## Ru3Co4Ni (#38), constrained to the Fe3Co4Ni lattice
rSCAN results
density of states within about 0.2 eV of the Fermi energy: 0.813 states/eV per atom
spin polarization near the Fermi level: 4.15 %
largest single-site spin moment (m_max): 1.722 μ_B